When initially bare amorphous InGaZnO4, after adsorbing 3.4 HF per nm² (1.16 nm² cell) is calculated with r2SCAN+rVV10 (remark: a rebuilt layer, which a real surface needn't reach; one patch of a glass that a learned potential made), the number of severed backbonds in the slab cell is 10.

When the wet chemical oxidation of the Si-Si bond in silicon (cluster model Si(SiH₃)F₂-SiH₃) by aqueous HO₂⁻ (2 further explicit waters, etchant at 1 mol/L, multistep oxidation) is calculated with LC-ωPBE-D3(BJ)/SMD//B3LYP-D4 (remark: this method missed its lab check; the change with temperature is unreliable), the log10 of the Eyring rate constant per bond (s⁻¹) at 80 °C and 1 M etchant is 6.8.

When an O atom (bonded to 2 Ga and 1 Zn at 1.86 to 1.97 Å) in non-crystalline Ga-Zn oxide of metal composition Ga:Zn = 1:2 (defect-free, quenched sample 5) is calculated with LAK on r2SCAN geometries (remark: such values missed their lab check; a learned potential made the glass), the ¹⁷O quadrupole coupling constant (C_Q) is 4.52 MHz.

When cubic ZnS (F-43m) with Al at 3.12% of the Zn positions and a dopant density of 8.0 × 10²⁰ /cm³ (periodic array of neutral dopants, at the undoped r2SCAN lattice, no spin-orbit coupling) is calculated with HSE06 on r2SCAN geometries (remark: not checked against measurements), the band velocity at EF normalised to the undoped value after correction for band folding by the dopant array is 1.01, the unfolded spectral weight at the Fermi wave vector kF is 98 %, the fraction of the band's weight on aluminum at the Fermi surface is 2.5 % and the projected weight of the undoped band on the atom to be replaced, at the Fermi surface is 1.3 %.

We ran HSE06 hybrid DFT on near-interfacial oxygen vacancy in the Al₂SiO₅/GaN(0001) system (3.7 Å into the amorphous Al2SiO5 from interface 2, the N face, (000-1), of GaN against Al2SiO5, at a site bonded to 1 Al + 1 Si) (remark: one site in one model) and found that its total spin magnetic moment (q = +2) is 0.00 μ_B and its d_min(Si-Al) across the vacancy, q = +2 is 5.23 Å.

We ran r2SCAN on HSE06 geometries on the point defect Lu_Hf in m-hafnium dioxide (charge 0, spin 1/2, about C1 symmetry, nucleus: O with 2 Hf at 2.00 to 2.09 Å and 1 Lu at 2.14 Å, 2.86 Å from the atom with the most spin) (remark: a lower, rearranged state exists; in a test radical the isotropic part was over 25% off the all-electron value) and found that its ¹⁷O isotropic hyperfine coupling constant is -7.34 MHz and its axial component of the ¹⁷O hyperfine tensor, (A∥ − A_iso)/2 is -6.73 MHz.

When rutile TiO₂ with 1 Ti replaced by In and 1 by Sb in a supercell of 16 formula units (lowest arrangement found, stress-free, space group Fmm2, the ideal rutile cell's axes a ≤ b) is calculated with DFT-LDA (remark: the same calculation in r2SCAN+rVV10 missed its lab check; the rutile cell can't hold a distortion that may lower it; functionals disagree on whether it's polar; the cell is polar, so this may be a frozen ferroelectric's response; undoped rutile TiO2 comes out much too soft), the ω_soft (E ∥ a) is 26 cm^-1, the soft-mode wavenumber along b is 26 cm^-1, the soft-mode frequency (E ∥ c) is 57 cm^-1, the fraction of the a-axis ionic permittivity due to the soft mode is 0.57, the soft-mode fraction of the ionic dielectric constant along b is 0.57 and the Δε_soft/ε_ion along c is 0.64.

We ran ωB97M-V/SMD//B3LYP-D4 on the aqueous oxidation of the Ge-H bond of Ge(GeH3)3-H (a cluster model of germanium) by peracetic acid with HF (3 further explicit waters, etchant at 1 mol/L, its parts already together, one-step oxidation) (remark: this method missed its lab check; B3LYP-D4 and ωB97M-V disagree, so the saddle may be misplaced; probably too high, as this functional overestimates saddles with a long O-O bond; ωB97M-V's barriers for Ge and SiGe are far above those from measured etch rates) and found that its maximum Gibbs energy rise from the reactants or any minimum to a later transition state at 25 °C is 117.0 kJ/mol and its log10(k_Eyring/s⁻¹) per bond at 25 °C with 1 mol/L pre-associated etchant is -7.7.

When CO adsorbed on Si-terminated PtSi(011) (axes b < a < c) precovered with 5.1 Cl per nm² (1.58 nm² cell) is calculated with optB88-vdW//rev-vdW-DF2 (remark: the same calculation in rev-vdW-DF2 missed its lab check on clean surfaces), the energy of adsorption (negative = exothermic) is -0.46 eV and the change in adsorption energy relative to the clean surface (positive = weaker binding) is 0.15 eV.

We ran r2SCAN on rescaled PBEsol geometries on a free-standing 0.79 nm thick (0001) film of Co (P63/mmc) (4 atomic layers, with 9.6 N atoms/nm² adsorbed in an ordered layer on the top face, 300 K, current along [11-20]) (remark: not checked against measurements; a lower magnetic state may have been missed) and found that its ballistic-limit G/W is 8.27 G₀/nm, its ballistic conductance per unit cross-sectional area is 0.801 ×10¹⁵ S/m², its bulk-normalized ballistic conductance per area is 0.755, its fraction of bulk conductivity at the same constant scattering time is 0.435, its majority-spin fraction of the ballistic conductance is 43 % and its ballistic conductance normalized to the clean-film value in the same crystallographic direction is 0.771.

We ran binary-encounter-Bethe (BEB) theory on G0W0 levels//ωB97X-D3(BJ) on gaseous PbS (name: lead monosulfide) (remark: this method missed its lab check; too low, as an outer core shell is left out) and found that its peak electron-impact TICS is 9.53 Å².

We ran HSE06 hybrid DFT on the point defect Bi_Ga in zincblende gallium(III) arsenide (F4̄3m) (net spin 0 μB at charge +2 and 1 μB at charge +1) (remark: such values missed their lab check) and found that its PL FWHM (0 K, electron capture, initial charge +2) is 0.13 eV and its spectral width of the emission at T = 0 K (h⁺ capture, initial q = +1) is 0.12 eV.

We ran PBEsol on HSE06 geometries on the point defect Co_Ga in hexagonal gallium(III) nitride (charge +1, spin 5/2, about C3v symmetry, nucleus: Ga with 4 N at 1.94 to 1.99 Å, 3.2 Å from the atom with the most spin, mean of 3 alike) and found that its nuclear quadrupole coupling constant (NQCC) of gallium-69 is 15.5 MHz and its spin-up minus spin-down electron count in the atom's Voronoi cell is 0.016 electrons.

When an O atom (bonded to 4 In; 3.09 Å from the defect) at an O vacancy holding two H (charge +2; as one H on metal and a hydroxyl; the missing O was bonded to 3 In; nearest metals In at 2.0 Å, In at 2.3 Å, In at 2.7 Å, Zn at 2.8 Å and In at 3.5 Å) in non-crystalline In-Zn oxide of metal composition In:Zn = 5:1 is calculated with HSE06 on r2SCAN geometries (remark: such values missed their lab check; a learned potential made the glass), the ¹⁷O quadrupole coupling constant (C_Q) is -2.03 MHz.

When an O atom (bonded to 2 In and 2 Zn at 2.04 to 2.13 Å) in amorphous oxide with a metal composition of In:Ga:Zn = 2:1:2 (defect-free, quenched sample 5) is calculated with LAK on r2SCAN geometries (remark: such values missed their lab check; a learned potential made the glass), the ¹⁷O quadrupole coupling constant (C_Q) is -2.21 MHz.

When Mn3 cluster on freestanding monolayer MoS₂ with one in 16 top S atoms missing (lowest form found, unreacted with the surface) is calculated with r2SCAN+rVV10 (remark: this method missed its lab check; rests on an intact structure that is metastable against reacting with the surface; the flat form isn't level), the E_bind per atom, free-atom reference (positive = stable) is 2.45 eV.

When H₂O(ads) → OH(ads) + H(ads) on Ru(0001) at a CH₂CHCH₂ precoverage of 2.9 nm⁻² (1.02 nm² cell) is calculated with harmonic transition-state theory on rev-vdW-DF2 (remark: this method missed its lab check on clean surfaces' barriers; any barrier to entering the layer is left out), the log₁₀ of the reaction probability per gas-surface collision at 300 °C, without blocking by the layer is -2.7.

We ran DFT (PBEsol) on cubic zinc-blende GaN with 4.17% of the cations substituted by Zn and 4.17% by Sn (stress-free, one quasi-random Ga44Zn2Sn2N48 cell) (remark: not checked against measurements) and found that its cell parameter a is 4.520 Å.

We ran r2SCAN meta-GGA on a substrate-free layer, 3.07 nm thick, parallel to the (100) plane of CoSi (cobalt monosilicide) (P2₁3) (56 atomic layers, both faces Co/Si-terminated and cut 1.32 Å above the next Co/Si layer) (remark: magnetic here, unlike the bulk, perhaps spuriously) and found that its relaxed interlayer distance between layers 1 and 2 from the top is 0.155 Å, its relaxed interlayer distance between layers 2 and 3 from the top is 1.196 Å and its signed vertical separation of layers 3 and 4 from the top after relaxation (negative: layers swapped) is -0.081 Å.

When *ZrCl₄ + *H → *ZrCl₃ + *HCl on ZrAl₃(110) (D0₂₃, Al-terminated) is calculated with optB88-vdW//rev-vdW-DF2 (remark: this method puts whole depositions too far uphill), the ΔE of reaction with adsorbates at infinite separation is 2.37 eV.

We ran r2SCAN on r2SCAN+rVV10 geometries on a free-standing (001) film of 3 cation layers cut from polar orthorhombic (Pca21) ZrO2 (polar axis c, bare) (remark: not checked against measurements; it may have no barrier to the lower form; only metastable) and found that its vacuum level on the side the polarization points toward minus that on the opposite side is -2.26 eV.

When a free-standing 5.01 nm thick (100) film of Ir (Fm-3m) (26 atomic layers) is calculated with RPBE on rescaled r2SCAN geometries, the g(EF), electronic density of states per atom at the Fermi level is 1.02 states/(eV atom).

We ran HSE06 on r2SCAN geometries on an O atom (bonded to 2 In and 1 Ga; 3.62 Å from the defect) at an O vacancy (charge +2; the missing O was bonded to 2 In and 2 Ga; nearest metals Ga at 2.2 Å, Ga at 2.3 Å, In at 2.3 Å, In at 2.4 Å and Ga at 3.6 Å) in non-crystalline In-Ga oxide of metal composition In:Ga = 3:1 (remark: such values missed their lab check; a learned potential made the glass) and found that its ¹⁷O quadrupole coupling constant (C_Q) is 5.30 MHz.

When an ordered monolayer of the thiol C6H5F9S (R-SH → RS* + ½ H2, R = 1H,1H,2H,2H-perfluorohexyl) on bare RuAl(110) is calculated with optB88-vdW on rev-vdW-DF2 geometries (remark: not checked against measurements; r2SCAN+rVV10's magnetism here may be an artefact; a small difference, which magnifies errors), the ΔE per added molecule (2.28 → 2.66 molecules/nm², ΔE < 0 favorable) is -3.4 eV and the ΔE per added molecule (2.66 → 3.19 molecules/nm², ΔE < 0 favorable) is -3.1 eV.

We ran r2SCAN+rVV10 on the nonpolar orthorhombic Pbcn polymorph of HfO₂ at cation fractions of 3.12% Al and 3.12% V (stress-free, one quasi-random Hf30AlVO64 cell) and found that its effective coordination of O atoms is 2.8 and its mean bond distance of O to its bonded neighbours is 2.059 Å.

When a Cl atom (bonded to Al of the surface) of reacted WCl6 (split into Cl5OW (with O from the slab, on Al) and Cl (on Al)) on bare (0001) surface of α-Al₂O₃ (coverage 0.73 per nm²) is calculated with r2SCAN ΔSCF on r2SCAN+rVV10 geometries (remark: its lab check passed, but had no case like this; other products may be lower), the Cl 2p3/2 BE (vs. E_vac of the adsorbate-free surface, one-point calibration to experiment) is 203.90 eV.

We ran LAK + Landauer transport on P at the Σ3 (112)[1-10] symmetric tilt grain boundary (coherent twin) in bcc W (substituting for W, 2.71 solute atoms per nm²) (remark: the same calculation in r2SCAN missed its lab check on pure metals' clean boundaries; may not be converged) and found that its RA_doped − RA_clean is 0.48 fΩ m², its AR is 1.58 fΩ m², its 1 − T̄ (T̄ = mean electron transmission probability) is 53.6 % and its G/A (Landauer) is 0.3392 ×10¹⁵ S/m².

We ran r2SCAN meta-GGA on Al₃Sc (scandium trialuminide) (Pm3̄m) (L12 structure, under a constant hydrostatic pressure of 8 GPa, in tension along [111], other stresses relaxed, stress and strain counted from the hydrostatic state) and found that its volume change at 15% tensile strain is 11.5 %, its volume change at 17.5% tensile strain is 13.5 %, its volume change at 20% tensile strain is 15.6 %, its volume change at 22.5% tensile strain is 17.7 %, its volume change at 25% tensile strain is 19.9 % and its volume change at 27.5% tensile strain is 22.1 %.

We ran RPBE//rev-vdW-DF2 on SiH₃CH₃* → SiH₂CH₃* + H* over Si-terminated CoSi₂(111) in the presence of 5.4 CH₃ per nm² (1.12 nm² cell) (remark: the surface itself rearranges; DFT didn't follow the whole path; the reactant is unbound in this method, so this means little) and found that its activation energy from the adsorbed reactant is 0.76 eV.

When a Ga atom (neighbours O at 1.92, 1.93, 2.00 and 2.09 Å; H at 1.56 Å; nearest metal Ga at 2.92 Å; 1.56 Å from the defect) at an O vacancy with one H 3.0 Å away (charge -1; as H on metal; the missing O was bonded to 3 Ga; the metals nearest to the vacant site are Ga at 1.0 Å, Ga at 1.8 Å, Ga at 2.5 Å, Ga at 3.0 Å and Ga at 3.2 Å) in amorphous Ga2O3 is calculated with r2SCAN meta-GGA (remark: such values missed their lab check; a learned potential made the glass; metals trap two of the electrons; includes a lasting rearrangement of the glass), the ⁷¹Ga C_Q is -27.3 MHz and the asymmetry parameter η of the electric field gradient tensor is 0.12.

When an O atom (bonded to 3 In and 1 Ga; 3.17 Å from the defect) at interstitial H (charge -1; as H on metal; nearest metals Zn at 1.6 Å, In at 1.9 Å, In at 2.8 Å, Ga at 3.1 Å and In at 3.4 Å) in amorphous oxide with a metal composition of In:Ga:Zn = 3:2:1 is calculated with HSE06 on r2SCAN geometries (remark: such values missed their lab check; a learned potential made the glass; usually not the lowest form at this charge; includes a lasting rearrangement of the glass), the ¹⁷O quadrupole coupling constant (C_Q) is -2.75 MHz.

When the etch step (*Si)(*SiH)2SiBr + HBr(g) → (*Si)(*SiH)SiBr2 + *SiH2 (HBr breaking the Si-Si chain bond) on slab of Si(110) whose top-layer atoms are each capped with one H (1.25 nm² cell) is calculated with RPBE//r2SCAN+rVV10 (remark: not checked against measurements), the energy change on adsorption of the intact reactant (negative if bound) is 0.02 eV and the E_rxn (product minus isolated reactants) is 1.72 eV.